Q: What does GFN1-xTB (tight binding) give for a neutral C vacancy (V_C) (site 4 of 5) in NbSi₄C₅ (R3m) (40 atoms/cell) (remark: doubtful: the average over energy may be far from the value at the Fermi level itself, and can even change the other way)?
A: The density of states within about 0.4 eV of the Fermi level is 0.407 states/eV per atom.

Q: What does HISS+SOC give for Ca₄BiTe₂Br (I4/mmm) (remark: doubtful)?
A: The hole mass (harmonic mean over directions) is 0.464 m_e.

Task: estimate the HISS result for PtAg₂Cu₃ (R3m).
Answer: computed band gap 0.00 eV

Task: estimate the optB88-vdW result for a neutral Zr vacancy (V_Zr) in Hf₂Zr₂TaS₁₀ (P-3m1) (45 atoms/cell).
Answer: density of states within about 0.4 eV of the Fermi level 0.383 states/eV per atom

Q: What does HSE12 give for YSc₆InN₈ (R3m)?
A: The computed widest gap near the Fermi level is 1.531 eV and the computed gap between filled and empty levels is 1.531 eV.

Q: What does rVV10 give for a 2D slab of SbVS₄ (C2/m) (layer count 2) (remark: doubtful: the cells may differ in a second way, such as a distortion that only some of them made, so their differences needn't come from the stated change)?
A: The magnetic moment is 0.04 μB/atom.

Q: What does r2SCAN+SOC give for Nb4B2SnGe (P-6m2)?
A: The density of states within about 0.2 eV of the Fermi level is 0.486 states/eV per atom.

Q: What does hybrid DFT (HSE06) give for a (0 1 0)-oriented surface of Zn₃Se₂Te (Cc) (6.1 Å thin film)?
A: The computed smallest direct gap is 2.892 eV.

Q: What does r2SCAN+rVV10 give for substitutional As on the N site (As_N) in Co₃N (P6₃22) (1-in-6 replacement)?
A: The density of states within about 0.4 eV of the Fermi level is 0.852 states/eV per atom, the spin polarisation near the Fermi level is -47.84 %, the net spin moment of the cell is 23.66 μB and the largest spin moment on one atom is 1.413 μB.

Q: What does hybrid DFT (HSE06) give for neutral F in an interstitial position (Fᵢ) in MnTe₂S₆ (C2/m) (27 atoms/cell)?
A: The computed widest gap near the Fermi level is 0.538 eV, the computed gap between filled and empty levels is 0.538 eV, the net spin moment of the cell is 10 μB and the largest spin moment on one atom is 3.876 μB.

Task: estimate the hybrid DFT (HSE06) result for BaSr₅Ti₄O₁₄ (Cmmm).
Answer: density 5.258 g/cm³, mean distance to the nearest neighbour 2.110 Å, lattice constant a 5.538 Å, lattice constant b 20.41 Å, lattice constant c 5.538 Å and mean distance from Sr to its 9 nearest neighbours 2.702 Å

Task: estimate the WC result for Ca4Ru2CoIrSn8 (Cm).
Answer: density of states within about 0.4 eV of the Fermi level 0.531 states/eV per atom

Q: What does hybrid DFT (HSE06) give for a (0 1 0)-oriented surface of CdHg₄SSe₄ (Imm2) (8.6 Å thin film)?
A: The electron affinity is 4.53 eV.

Task: estimate the r2SCAN+SOC result for substitutional Nb on the Ti site (Nb_Ti) in TiIrZn₂ (F-43m) (1-in-8 replacement).
Answer: density of states within about 0.4 eV of the Fermi level 0.604 states/eV per atom

Task: estimate the DFT (LDA) result for a neutral Zr vacancy (V_Zr) in Zr₃TiIn₃Se₈ (R-3m) (30 atoms/cell).
Answer: density of states within about 0.4 eV of the Fermi level 0.350 states/eV per atom

Task: estimate the DFT-PBEsol result for wurtzite-stannite Cu₂CdGeSe₄.
Answer: volume 22.6 Å³/atom

Task: estimate the GAM result for the (110) surface of CrRu5Al4 (P4/mmm) (8.4 Å film) (remark: doubtful: it includes the strain energy of another functional's geometry).
Answer: surface energy 2.71 J/m2

Q: What does PBEsol+D3(BJ) give for a neutral P vacancy (V_P) (site 5 of 5) in Ga₆AlP₅As₂ (Cm) (42 atoms per supercell, pure elements as reference) (remark: doubtful: it includes the strain energy of another functional's geometry)?
A: The formation energy is 3.95 eV.

Task: estimate the DFT (r2SCAN) result for the (110) surface of Ta5Mo4Co (P4/mmm) (4.5 Å film).
Answer: computed band gap 0.00 eV

Task: estimate the DFT-PBEsol result for a (1 0 0)-oriented surface of Cd₂SSe (Pmmn) (5.8 Å thin film).
Answer: density of states within about 0.2 eV of the Fermi level 0.304 states/eV per atom

Q: What does DFT (r2SCAN) give for a (1 0 0)-oriented surface of Co₄Ni₃ (Immm) (3.6 Å thin film)?
A: The magnetic moment is 1.53 μB/atom.

Task: estimate the r2SCAN+D3(BJ) result for the (11-20) surface of SrRhF6 (R-3m) (3.6 Å film).
Answer: ionization potential 7.50 eV

Q: What does SevenNet-l3i5 (machine-learned potential) give for a (0 1 0)-oriented surface of TaWMo₂ (Imm2) (6.7 Å thin film)?
A: The surface energy is 2.66 J/m2.

Task: estimate the DFT-PBEsol result for the (110) surface of Hf3TaNi2 (Fmm2) (4.4 Å film).
Answer: density of states within about 0.2 eV of the Fermi level 1.319 states/eV per atom